First-principles data

When dissociation of adsorbed SiH3CH3 into adsorbed CH3 and SiH3 on the Si-terminated (112) surface of tetragonal MoSi2 carrying 16.9 F atoms per nm² (A = 1.24 nm²) is calculated with harmonic transition-state theory on RPBE//rev-vdW-DF2 (remark: the surface itself rearranges; the layer rearranges into a higher form than its reference, and a lower one may exist; the layer has a lower arrangement that the search missed; may include a further rebuilding of the surface), the log10 of the backward rate constant in s⁻¹ (300 °C, per site at unit coverages) is -8.8.